DFT results

DFT-LDA predicts that Gd-doped rocksalt Al0.83Sc0.17N with 16.7% of the cation sites substituted (stress-free, one quasi-random Al32Sc8Gd8N48 cell) (remark: the same calculation in r2SCAN+rVV10 missed its lab check) has an energy relative to the wurtzite phase of 160.3 meV per formula unit.

r2SCAN + Boltzmann transport with a constant mean free path gives Ca2Ag7 [#63] (r2SCAN structure, axes b < a < c) (remark: not checked against measurements) a transverse orbital magnetoresistance Δρ/ρ (averaged over three axes, with field times mean free path at 100 T nm) of 6.3 %, a transverse orbital magnetoresistance Δρ/ρ (averaged over three axes, with field times mean free path at 1000 T nm) of 97 %, a longitudinal orbital magnetoresistance Δρ/ρ (averaged over three axes, with field times mean free path at 100 T nm) of 3.0 % and a longitudinal orbital magnetoresistance Δρ/ρ (averaged over three axes, with field times mean free path at 1000 T nm) of 37 %.

ωB97M-V//r2SCAN+rVV10 gives AlCl3 adsorption on the bare tetragonal-phase SrTiO3(001) slab, SrO termination (coverage 0.83 per nm², intact) (remark: not checked against measurements; the real surface's reconstruction is left out; counts from the monomer, though the vapour can be largely dimers) an adsorption energy (negative if bound) of -4.59 eV.

ωB97M-V//r2SCAN+rVV10 predicts that BH3 adsorbed on hydroxylated monoclinic HfO2(-111), with 2.3 terminal OH and 2.3 bridging OH per nm² (coverage 0.76 per nm², intact) (remark: not checked against measurements; counts from the monomer, though the vapour can be largely dimers) has an adsorption energy (negative if bound) of -1.97 eV.

HSE06 hybrid DFT predicts that a P atom occupying an Al lattice site (P_Al) in α-Al2O3 [#167] (charge -1, spin 1/2, about C3 symmetry, nucleus: O with 4 Al at 1.87 to 1.98 Å, 2.9 Å from the atom with the most spin, mean of 3 alike) has an isotropic ¹⁷O hyperfine coupling a of -14.5 MHz, an axial ¹⁷O hyperfine coupling b (A∥ = a + 2b) of -3.12 MHz, a quadrupole coupling eQVzz/h of ¹⁷O of 2.30 MHz, a field-gradient asymmetry η of 0.41, a net spin on the atom (in its Voronoi cell) of 0.029 electrons and a net s spin on the atom (in its PAW sphere) of 0.002 electrons.

r2SCAN-D4//ωB97X-D3(BJ) gives gas-phase dissociative attachment (e + CF2ClCF2Cl → Cl + CF2ClCF2⁻, anion made up of weakly associated fragments) (parent molecule: 1,2-dichlorotetrafluoroethane) (remark: not checked against measurements) a thermochemical threshold energy at 0 K of 1.23 eV.

PBEsol ΔSCF on HSE06 geometries gives a Si atom (bonded to 2 O at 1.62 to 1.64 Å and 2 Si at 2.34 to 2.39 Å; 0.5 Å into the Si from the Si/SiO2 interface at the channel's upper face) in a stack of Al2O3/SiO2 on a (001)-oriented silicon substrate (remark: atoms' shifts narrowly missed their lab check; one small model of the interface; the frozen core made Si's shifts 12% too large in test molecules) a core-level Si 2p binding-energy shift (relative to the mean line inside the Si) of 1.60 eV, an initial-state part of the Si 2p shift (relative to the mean line inside the Si) of 0.97 eV and a final-state (screening) part of the Si 2p shift (relative to the mean line inside the Si) of 0.63 eV.

PBEsol on HSE06 geometries gives a C–Ge defect pair (C_i–Ge_Si) in Si (charge +1, spin 1/2, about Cs symmetry, nucleus: Si with 1 C at 1.77 Å and 2 Si at 2.29 Å, 1.77 Å from the atom with the most spin) (remark: sensitive to the k-mesh) a net spin on the atom (in its Voronoi cell) of 0.007 electrons.

harmonic transition-state theory on rev-vdW-DF2 predicts that MoOCl4* dissociation to MoCl4* + O* over O-precovered (12.1 nm⁻²), Si-terminated tetragonal MoSi2(112) (1.24 nm² cell) (remark: this method missed its lab check on clean surfaces' barriers; the surface itself rearranges; an adsorbed state may be short-lived; it may split as it lands; the layer has a lower arrangement that the search missed; the barrier may be too high, as the path starts above the reactants' lowest state; may include a further rebuilding of the surface; may be too fast, as any rise to the separated fragments isn't counted) has a log10 of the forward rate constant in s⁻¹ (200 °C) of -13.2, a log10 of the forward rate constant in s⁻¹ (300 °C) of -8.5 and a log10 of the forward rate constant in s⁻¹ (400 °C) of -5.1.

HSE06 hybrid DFT gives ZrO2 in the monoclinic P21/c phase with cation-site fractions of 6.25% Gd and 3.12% Si and a compensating O-site vacancy fraction of 1.56% (stress-free, one quasi-random Zr29Gd2SiO63 cell) a mean static permittivity (at fixed strain) of 19.3, a lowest principal static permittivity (at fixed strain) of 16.7, a middle principal static permittivity (at fixed strain) of 19.3 and a highest principal static permittivity (at fixed strain) of 22.0.

HSE06 hybrid DFT predicts that substitutional Cl on the O site in amorphous In-Ga-O (In:Ga = 3:1) (at an O site originally bonded to Ga at 1.93 Å, In at 2.14 Å, In at 2.16 Å, In at 2.27 Å, Fermi level at the conduction band minimum, against ½Cl2 and ½O2) (remark: a learned potential made the glass; not checked against measurements; one site in one model) has a formation energy (charge +1) of 2.27 eV.

GGA-PBEsol gives the clean TiN(100) surface with an adsorbed Ir_2 cluster (lowest form found, unreacted with the surface) (remark: the same calculation in r2SCAN+rVV10 missed its lab check) a binding energy per atom against isolated adatoms (positive if bound) of 0.58 eV, an energy to detach one atom as an isolated adatom of 1.17 eV, an energy per atom relative to the bulk metal of 2.49 eV and a binding energy per atom against free atoms (positive if bound) of 5.88 eV.

optB88-vdW//rev-vdW-DF2 predicts that loss of one O atom from adsorbed HCHO to the surface, forming CH2* and O*, on Si-terminated WSi2(112) in the tetragonal phase (remark: the same calculation in rev-vdW-DF2 missed its lab check; the surface itself rearranges) has an activation barrier from the adsorbed reactant of 0.78 eV and an energy of the transition state relative to the gas-phase reactant of -1.12 eV.

optB86b-vdW gives 1L-AlTe (GaSe type) on polar 1L α-In2Se3 (1×1 on 1×1 cells, the polar layer strained to fit, the polar layer's dipole away from GaSe-type AlTe, which lies on its sixfold side) (remark: not checked against measurements) a valence band edge of GaSe-type AlTe relative to the vacuum below the polar layer of -4.637 eV, a conduction band offset (GaSe-type AlTe's edge minus the polar layer's) of 1.541 eV and a conduction band edge of GaSe-type AlTe relative to the vacuum below the polar layer of -2.863 eV.

LAK predicts that A15 Mo3Si [#223] (r2SCAN structure) has a product ρλ of resistivity and mean free path (constant mean free path) of 9.52 ×10⁻¹⁶ Ω m².

B3LYP-D4/C-PCM predicts that the first intermediate in the aqueous cleavage of the Si-N bond of Si(NHSiH3)(NH2)2-NHSiH3 (a cluster model of silicon nitride) by HF (3 further explicit waters, etchant at 1 mol/L, associative path; at this point: adduct) has a Si-N distance (bond to the leaving group) of 1.742 Å, a Si-F distance (new bond) of 1.738 Å and an angle between the new bond and the bond to the leaving group of 91 degrees.

HISS predicts that substitutional N on the O site in amorphous In-Zn-O (In:Zn = 1:1) (at an O site originally bonded to Zn at 1.93 Å, Zn at 1.95 Å, In at 2.05 Å, Zn at 2.18 Å) (remark: a learned potential made the glass; not checked against measurements, and a related check on crystals missed; one site in one model) has a reaction energy of filling the O vacancy (negative if favourable) (from ½N2, charge 0 when empty and -1 when filled, Fermi level at the conduction band minimum) of 0.94 eV and a reaction energy of filling the O vacancy (negative if favourable) (from ½N2, charge +2 when empty and -1 when filled, Fermi level at the conduction band minimum) of 0.80 eV.

B2GP-PLYP-D3(BJ)//ωB97X-D3(BJ) gives the gas-phase dissociation Rh(allyl)2 → Rh(allyl) + allyl (remark: not checked against measurements) a bond dissociation energy at 0 K of 2.55 eV.

ωB97X-D3(BJ) gives gaseous ZrCl3(Me-amd) (name: trichloro(N,N'-dimethylacetamidinato)zirconium) a shortest Zr-Cl distance (center to ligand) of 2.336 Å, a longest Zr-Cl distance (center to ligand) of 2.373 Å, a shortest Zr-N distance (center to ligand) of 2.166 Å, a longest Zr-N distance (center to ligand) of 2.196 Å, a smallest Cl-Zr-Cl angle of 100 degrees and a largest Cl-Zr-Cl angle of 112 degrees.

r2SCAN+rVV10 gives single Ti atom on freestanding pristine monolayer PtSe2 in the 1T phase (at the transition state for passing through) a deformation energy of the sheet of 3.59 eV.

r2SCAN with semicore states gives an O atom (bonded to 2 In and 1 Ga at 1.82 to 2.16 Å) in non-crystalline In-Ga oxide of metal composition In:Ga = 1:1 (defect-free, quenched sample 2) (remark: such values missed their lab check; a learned potential made the glass) a quadrupole coupling C_Q of ¹⁷O of 5.12 MHz.

HSE06 on r2SCAN+rVV10 geometries predicts that layered hexagonal phase of Al0.67Sc0.33N with a gallium cation fraction of 8.33%, constrained to stay flat (clamped to the wurtzite phase's (0001) plane at 0% biaxial strain, one quasi-random Al28Sc16Ga4N48 cell) (remark: not checked against measurements) has a highest filled level relative to the wurtzite film's (aligned at the anions) of 1.40 eV and a lowest empty level relative to the wurtzite film's (aligned at the anions) of -0.54 eV.

PBE0-D3(BJ)//ωB97X-D3(BJ) predicts that the gas-phase ion-pair formation e⁻ + ZnMe(SiMe3) → ZnMe⁻ + SiMe3⁺ + e⁻ (remark: not checked against measurements) has a thermochemical threshold energy at 0 K of 8.27 eV.

ωB97M-V/SMD//B3LYP-D4 gives the aqueous cleavage of the Si-N bond of Si(NH2)3-N(SiH3)2 (a cluster model of silicon nitride) by water (helped by NH3) (3 further explicit waters, etchant at 1 mol/L, associative path) (remark: this method missed its lab check) an electronic energy of the third intermediate relative to the separated reactants (adduct) of -31.8 kJ/mol, an electronic energy of the fourth transition state relative to the separated reactants (H transfer) of -4.5 kJ/mol, an electronic energy of the fourth intermediate relative to the separated reactants (adduct) of -22.3 kJ/mol, an electronic energy of the fifth transition state relative to the separated reactants (Si-N breaks) of -18.8 kJ/mol and an electronic energy of the product complex relative to the separated reactants of -89.1 kJ/mol.